Calculated properties

HISS predicts that H interstitial defect in amorphous InGaZnO<sub>4</sub>, cooling rate = 3 K/ps (168-atom model no. 1) (remark: a learned potential made the glass; the activation energy is too high, to judge by measurements; corrected for the glass's own relaxation) has a long-range migration barrier from the deepest site (charge +1) of 1.55 eV.

DD-PBE0 predicts that O vacancy in amorphous In–Zn–O with a cation ratio In:Zn of 1:2 (156-atom model no. 4) (remark: a learned potential made the glass; not checked against measurements) has a long-range migration barrier from the deepest site (charge +2) of 1.10 eV.